DFT results

Q: What does hybrid DFT (HSE06) give for interstitial O in amorphous Ga-Zn oxide (Ga:Zn = 1:5) (at a site where it rests at charge 0 as a peroxide ion, with O bonded to Ga at 1.93 Å, Zn at 2.03 Å, Zn at 2.18 Å, and O bonded to Zn at 2.07 Å, Ga at 2.25 Å, Fermi level at the conduction band minimum, against ½O2) (remark: a learned potential made the glass; not checked against measurements, and a related check on crystals missed; a single hole may be bound too weakly; one site in one model; includes a lasting rearrangement of the glass)?
A: The ΔE_f (charge -1) is 0.05 eV.

Q: What does optB88-vdW//rev-vdW-DF2 give for Ir(CH2CCH2)/IrSi(011) (b < a < c setting, Si-terminated) with 16.5 Si/nm² preadsorbed (cell cross-section 1.57 nm^2) (remark: the same calculation in rev-vdW-DF2 missed its lab check on clean surfaces; the surface itself rearranges)?
A: The formation energy w.r.t. Ir(s) + CH4(g) + H2(g) is 2.31 eV and the shift in adsorption energy vs. the clean surface (positive if weaker) is -1.13 eV.

Task: estimate the RPBE//rev-vdW-DF2 result for atomic O adsorbed on Mo(321) precovered with 10.8 O per nm² (1.67 nm² cell) (remark: the same calculation in rev-vdW-DF2 missed its lab check on clean surfaces).
Answer: E_f (vs. H2O(g), H2(g)) -0.59 eV

Task: estimate the rev-vdW-DF2 result for Pt(CH2)(CH3)2Cp adsorbed on Pt(111) (remark: this method missed its lab check; an adsorbate's ring lies on the surface, and has nearly left its metal; some starts fell apart, so it may be short-lived).
Answer: formation energy w.r.t. Pt(s) + CH4(g) + H2(g) 6.89 eV

Task: estimate the RPBE//rev-vdW-DF2 result for SiH2Cl on Si-terminated CoSi2(111) with a preadsorbed CO density of 3.6 × 10¹⁴ cm⁻² (cell cross-section 1.12 nm^2) (remark: the same calculation in rev-vdW-DF2 missed its lab check on clean surfaces).
Answer: formation energy taking SiH4(g), HCl(g) and H2(g) as reference states -0.61 eV and shift in adsorption energy vs. the clean surface (positive if weaker) 0.48 eV

Q: What does DFT (r2SCAN) give for Ge on Si's site near the interface of HfO2/SiO2 on Si(001) (2.5 Å into the amorphous SiO2 from interface 2, the first interface of SiO2 with HfO2, at a site bonded to 4 O, Fermi level at the VBM of Si, against Ge and Si) (remark: one site in one model; not checked against measurements)?
A: The ΔE_f, charge state 0 is 3.87 eV.

Task: estimate the r²SCAN+rVV10//rev-vdW-DF2 result for CCHCHCHCC/Rh(100) (remark: the same calculation in rev-vdW-DF2 missed its lab check).
Answer: E_f (vs. CH4(g), H2(g)) 6.19 eV

Task: estimate the RPBE//rev-vdW-DF2 result for Al(CH3CH(CH2)CH3)Br adsorbed on Al-terminated D023-ZrAl3(110) (remark: the same calculation in rev-vdW-DF2 missed its lab check).
Answer: formation energy ΔE_f with respect to solid aluminum and gaseous HBr, CH4 and H2 1.44 eV

Q: What does r²SCAN+rVV10//rev-vdW-DF2 give for NH2* on Al/Cu-terminated η2-CuAl(001), Miller indices in the b < c < a setting (remark: the same calculation in rev-vdW-DF2 missed its lab check)?
A: The E_f (vs. NH3(g), H2(g)) is -1.25 eV.

Q: What does RPBE//rev-vdW-DF2 give for atomic O adsorbed on Si-terminated tetragonal WSi2(112) precovered with 9.6 F per nm² (1.24 nm² cell) (remark: the same calculation in rev-vdW-DF2 missed its lab check on clean surfaces; the surface itself rearranges; may include a further rebuilding of the surface)?
A: The E_f (vs. H2O(g), H2(g)) is -0.85 eV and the shift in adsorption energy vs. the clean surface (positive if weaker) is -0.30 eV.

Q: What does RPBE//rev-vdW-DF2 give for ring fragment cyclo[C(CH2CH3)(SiCl2)CHCHCHCH] on Ni/Si-terminated NiSi(010), axes b < a < c (remark: the same calculation in rev-vdW-DF2 missed its lab check; may include a sideways shift of the top layer, which this method favours)?
A: The formation energy relative to CH4(g), SiH4(g), HCl(g) and H2(g) is 5.83 eV.

Task: estimate the DFT (r2SCAN) result for V_O containing one H in amorphous In_1Ga_1Sn_1O_x (site-averaged, Fermi level at the conduction band minimum (n-type limit), ½O2 and ½H2 references) (remark: a learned potential made the glass; not checked against measurements; some of its traps are shallow in r2SCAN, and may ionise in a larger cell; at some sites another trap is over 1 eV lower).
Answer: ΔE_f (charge -1) 5.05 eV